Simulation summary

r2SCAN+rVV10 run on GaK3S3 (No. 14) (remark: without LO-TO splitting) finished: ω_max(Γ) = 370 cm⁻¹
r2SCAN+rVV10 run on LaK2Cl5 (No. 62) (remark: without LO-TO splitting) finished: ω_max(Γ) = 249 cm⁻¹
r2SCAN run on pyrochlore dysprosium stannate (remark: without LO-TO splitting) finished: ω_max(Γ) = 749 cm⁻¹
r2SCAN run on In5RbS8 (No. 12) (remark: without LO-TO splitting) finished: ω_max(Γ) = 351 cm⁻¹